Formula & Symmetry & System & Theory & Remark & Result \\
\hline
La$_5$NS$_4$ & R$\bar{3}$m, No. 166 & (11$\bar{2}$0) face, slab thickness = 7.9 Å & HISS & - & density of states within about 0.2 eV of the Fermi energy 0.487 states/eV per atom \\
PdAu$_2$ & R$\bar{3}$m, No. 166 & (10$\bar{1}$1) face, slab thickness = 8.6 Å & r2SCAN+SOC & doubtful & density of states within about 0.2 eV of the Fermi energy 0.448 states/eV per atom \\
VS & P$\bar{6}$m2, No. 187 & (11$\bar{2}$0) face, slab thickness = 7.8 Å & PBEsol & - & density of states within about 0.2 eV of the Fermi energy 0.669 states/eV per atom; DOS spin polarization near E$_F$ 16.15 %; max. atomic spin moment m$_s$ 1.512 μB \\
Ti$_2$VSi$_6$ & C222, No. 21 & (001) face, slab thickness = 19.4 Å & PBEsol & - & density of states within about 0.2 eV of the Fermi energy 0.460 states/eV per atom \\
Zr$_2$Ni$_2$In & Cmmm, No. 65 & (110) face, slab thickness = 7.5 Å & r2SCAN & - & density of states within about 0.2 eV of the Fermi energy 0.939 states/eV per atom \\
ordered Hf$_{0.5}$Ti$_{0.5}$Pd$_2$Al & P$\bar{6}$m2, No. 187 & (11$\bar{2}$0) face, slab thickness = 8.4 Å & PBEsol & - & density of states within about 0.2 eV of the Fermi energy 0.768 states/eV per atom \\
PtAg$_5$ & P$\bar{6}$2m, No. 189 & (10$\bar{1}$0) face, slab thickness = 4.3 Å & HSE06 & - & density of states within about 0.2 eV of the Fermi energy 0.269 states/eV per atom \\
CaZn$_2$GaSi & - & (100) slab, thickness: approx. 8 Å, indexing: ordered cell, substitution: La for outermost Ca & optB88-vdW & doubtful & density of states within about 0.2 eV of the Fermi energy 0.221 states/eV per atom \\
PdAu$_2$Sn$_6$ & - & (100) slab, thickness: approx. 10 Å, indexing: ordered cell, substitution: Pb for outermost Sn & LDA & doubtful & density of states within about 0.2 eV of the Fermi energy 0.529 states/eV per atom \\
Ru$_4$Rh$_3$Ni & P$\bar{6}$m2, No. 187 & - & HSE06 & - & density of states within about 0.2 eV of the Fermi energy 0.834 states/eV per atom \\
Pt4Ni3Sn & I4/mmm & (100) surface, 5.8 Å film & r2SCAN & - & density of states within about 0.2 eV of the Fermi energy 0.794 states/eV per atom; DOS spin polarization near E$_F$ -49.21 %; max. atomic spin moment m$_s$ 1.062 μB \\
Ti$_2$Fe & I4/mmm, No. 139 & (110) face, slab thickness = 8.3 Å & HSE12 & - & density of states within about 0.2 eV of the Fermi energy 0.343 states/eV per atom \\